First-principles data

α-PbO (space group P4/nmm), sheet, 1 layer
functional: HSE06@PBE
ionization energy: 5.45 eV